DFT results

r²SCAN+rVV10 run on Rb2(N3)I (space group P4/mbm, #127) finished: rms displacement at 298 K (Rb, c) = 0.145 Å, rms displacement at 298 K (Rb, perpendicular to c) = 0.153 Å, rms displacement at 298 K (N, c) = 0.165 Å, rms displacement at 298 K (N, perpendicular to c) = 0.144 Å, rms displacement at 298 K (I, c) = 0.153 Å, rms displacement at 298 K (I, perpendicular to c) = 0.142 Å
r²SCAN+SOC run on K2PdBr4 (space group P4/mmm) (remark: The undoped crystal's own electrons and holes change the coefficient by 10 μV/K or more up to 10¹⁸ per cm³ at 900 K, and the second set's often at heavier doping and lower temperature too. Those values hang on the gap, and on giving electrons and holes the same relaxation time. r2SCAN usually makes a gap too narrow. HSE06 gives these bands a gap of 2.42 eV) finished: undoped carriers of each sign (900 K) = 1.6e+17 per cm³